First-principles data

compound; symmetry; system; functional; remark; net moment [μB per atom]
Cu2Co; #164; -; WC; -; 0.51
TiIn2RbCl6; #146; (0001) biaxial strain, ε = +1.5%; r²SCAN; -; 0.10
CoSr2SbO6; #87; -; LDA; not the ground state; 0.03
Co5Nb; #65; magnetic ordering: ferromagnetic; MS-PBEl; -; 1.05
Sn3Pu; #221; -; LDA; not the ground state; 1.34
VTiO3; #161; -; PBE+U; -; 0.00
CuMnHf4; #123; -; MS-B86bl; -; 0.00
Hf2Co6B; Fm-3m; -1.5% biaxial strain in the (001) plane; GGA-PBEsol; -; 0.18